With PET-OMat-S (machine-learned potential), we obtain for substitutional In on the Sn site (In$_{Sn}$) in wurtzite-stannite Ag$_2$HgSnS$_4$ (1 of 4 replaced) a ΔE$_{sub}$ of 0.0 eV.